{"formula": "Mg2ZnTe3", "sg": "Cc", "xc": "GW (G₀W₀@HSE06)", "theoretical band gap [eV]": 3.63}
{"formula": "ScCoSi", "sg": "Pnma", "xc": "LDA", "density [g/cm³]": 5.31, "energy above competing phases [meV/atom]": -70, "states at Fermi level [per eV per atom]": 0.51}
{"formula": "FeNiAs", "sg": "Pm", "xc": "r2SCAN", "volume [Å³ per atom]": 12.9}
{"formula": "CuFeO3", "sg": "R-3", "xc": "HSE06", "bulk modulus in HSE06 [GPa]": 214.6, "shear modulus in HSE06 [GPa]": 99, "Young's modulus in HSE06 [GPa]": 258}
{"formula": "NaCl-type holmium arsenide", "xc": "r2SCAN", "bulk modulus [GPa]": 85}
{"formula": "Th3B2C3", "sg": "P2/m", "xc": "r2SCAN+rVV10", "net magnetic moment [μB per atom]": 0.00}
{"formula": "Fe5AlSi4", "sg": "P212121", "xc": "r2SCAN", "net magnetic moment [μB per atom]": 0.64}
{"formula": "(110)-oriented V4Zn5 surface", "sg": "I4/mmm", "xc": "r2SCAN", "work function [eV]": 4.23}